Simulation summary

rev-vdW-DF2 gives Cl* + Si3H8* → HCl* + SiH3SiH2SiH2* on Si-terminated CoSi2(111) (remark: a lower path, on which other bonds change too, may exist; DFT didn't follow the whole path) a Si-H bond length in the transition state (breaking bond) of 1.88 Å, a forming H-Cl bond distance at the TS of 1.52 Å, a magnitude of the imaginary vibrational wavenumber at the saddle point, slab kept rigid of 649 1/cm, a Bader charge on the adsorbate in the transition state (net) of -0.43 e and a zero-point energy correction to the forward activation energy of -0.15 eV.
DD-PBE0 on r2SCAN geometries gives an interstitial Zn atom in organosilicate glass (SiCOH) with 25% CH2 bridges (q = +2 e, Fermi level in mid-gap, arithmetic mean over the global-minimum sites of the cells) (remark: not checked against measurements; the glass is a bond-switching model) a solution energy relative to an isolated Zn atom of 1.89 eV.
B2GP-PLYP-D3(BJ)//ωB97X-D3(BJ) predicts that the gas-phase dissociative electron attachment e⁻ + Ta(NtBu)F3 → TaF3⁻ + NtBu (remark: not checked against measurements) has a thermodynamic threshold (T = 0 K) of 5.42 eV.
transition-state theory with Eckart tunneling on r2SCAN-D4//ωB97X-D3(BJ) predicts that the gas-phase reaction MoCl5 + HOSiH2OSiH2OH → Mo(OSiH2OSiH2OH)Cl4 + HCl (second reactant: a molecular model of a pair of neighbouring silanols; surface modeled: silica) (remark: not checked against measurements; a proton relay through the neighboring OH wasn't searched, and can be far lower) has a log10(k_∞/cm³ molecule⁻¹ s⁻¹) at 100 °C of -14.9, a log10(k_∞/cm³ molecule⁻¹ s⁻¹) at 200 °C of -15.2, a log10(k_∞/cm³ molecule⁻¹ s⁻¹) at 300 °C of -15.4 and a log10(k_∞/cm³ molecule⁻¹ s⁻¹) at 400 °C of -15.5.
ωB97M-V/SMD//B3LYP-D4 predicts that Ge–Ge bond cleavage by water in the Ge cluster model GeH2F-GeH3 in the aqueous phase (3 additional explicit water molecules, pure water, associative mechanism) (remark: this method missed its lab check; the change with temperature is unreliable; ωB97M-V's barriers for Ge and SiGe are far above those from measured etch rates) has an effective activation Gibbs energy at 80 °C (maximum rise above the lowest preceding minimum, reactants included) of 158.7 kJ/mol, a base-10 logarithm of the per-bond Eyring rate (s⁻¹) in neat water at 80 °C of -10.6, an effective activation Gibbs energy at 160 °C (maximum rise above the lowest preceding minimum, reactants included) of 171.8 kJ/mol and a base-10 logarithm of the per-bond Eyring rate (s⁻¹) in neat water at 160 °C of -7.8.
RPBE-D3//r2SCAN+rVV10 gives NH3/Si(111):CH3, with each top-layer Si bonded to a single CH3 (intact molecule, surface coverage 0.87 nm^-2) (remark: not checked against measurements) an adsorption energy E_ads (negative = exothermic) of -0.13 eV.
rev-vdW-DF2 predicts that HCO adsorbed on Mo(110) precovered with 8.9 Cl per nm² (1.12 nm² cell) (remark: this method missed its lab check on clean surfaces) has a formation energy w.r.t. CH4(g) + H2O(g) + H2(g) of 1.69 eV and a change in adsorbate binding energy from the clean surface (positive = weakened, negative = strengthened) of 1.50 eV.
RPBE//rev-vdW-DF2 gives CH3CHCHC(CH3)O adsorbate on RuAl(100), Al-terminated (remark: the same calculation in rev-vdW-DF2 missed its lab check on binding energies) a G_ads (harmonic), 10 Pa, 200 °C of -0.14 eV, a G_ads (harmonic), 10 Pa, 300 °C of 0.16 eV and a G_ads (harmonic), 10 Pa, 400 °C of 0.46 eV.
rev-vdW-DF2 gives AlCl adsorbate on Al3Ta(110), Al-terminated (remark: some starts fell apart, so it may be short-lived) a ΔZPE_ads of 0.04 eV, a ΔWF on adsorption, 1.4 nm² per adsorbate of 0.41 eV and a highest unscaled harmonic adsorbate frequency ω_max of 508 1/cm.
ωB97M-V//ωB97X-D3(BJ) predicts that the gas-phase dissociation RhFCl⁺ → RhF + Cl⁺ (remark: not checked against measurements; a ground state's spin is unsure) has a dissociation energy at 0 K of 5.81 eV.
HSE predicts that a C_O-H_i pair in monoclinic HfZrO4 (Pc) (polar orthorhombic phase, Hf and Zr in alternate (001) planes, charge 0, spin 1/2, on the O site with 2 Hf and 1 Zr at a mean 2.11 Å, about C1 symmetry, nucleus: Zr with 6 O at 2.05 to 2.29 Å and 1 C at 2.30 Å, 2.3 Å from the atom with the most spin) (remark: this charge is never the stable one) has an atomic f spin population ρ_f (PAW sphere) of 0.001 electrons.
rev-vdW-DF2 predicts that adsorbed CH3C(O)2CHC(CH2)O on Rh(211) has a shortest adsorbate-to-substrate C–Rh bond distance of 2.12 Å, a shortest adsorbate-to-substrate O–Rh bond distance of 2.04 Å, a maximum C–C bond distance in the adsorbate of 1.53 Å and a d_max(C-O) within the adsorbate of 1.43 Å.
ωB97X-D3(BJ) predicts that the exit-channel complex of the gas-phase Si(CH3)3(OCH3) + HOSiH2OSiH2OH → Si(CH3)3(OSiH2OSiH2OH) + CH3OH reaction (singlet; second reactant: a molecular model of a pair of neighbouring silanols; surface modeled: silica) has a ΔS(298 K, 1 bar) relative to separated reactants of -183.1 J/(mol K) and a total Hirshfeld charge of the reactant 1 fragment of 0.15 e.
optB88-vdW//r2SCAN+rVV10 gives tricarbonyl(trimethylenemethane)ruthenium adsorbed on a full inhibitor layer of 3-hexyne (bound by hexyne → C6H9* + H*; 2.6 per nm²) on clean C54-TiSi2(001) (slab cell with a surface area of 1.57 nm²) (remark: not checked against measurements; the slab has a lower form) an adsorption energy for molecular (undissociated) adsorption, negative if favourable of -0.53 eV.
r²SCAN predicts that an O atom (bonded to 1 In and 2 Zn; 3.49 Å from the defect) at interstitial H (charge -1; as a hydroxyl; nearest metals Zn at 2.5 Å, Zn at 2.6 Å, Zn at 2.7 Å, In at 2.8 Å and Zn at 3.0 Å) in non-crystalline In-Zn oxide of metal composition In:Zn = 1:1 (remark: such values missed their lab check; a learned potential made the glass; it may ionize in a larger cell; metals trap two of the electrons, and in HSE06 such forms are almost never as stable as charge +1; includes a lasting rearrangement of the glass) has a C_Q(¹⁷O) of 5.58 MHz and an EFG asymmetry parameter η of 0.22.
rev-vdW-DF2 gives solid C3H12BN (SMILES [BH3-][N+](C)(C)C) (molecular solid crystallizing in R3m, primitive cell containing 1 formula unit) (remark: this method missed its lab check on differences between like compounds; probably too high, as the crystal has no thermal expansion or disorder) an entropy of sublimation at 298 K and 1 bar of 164 J/(mol K).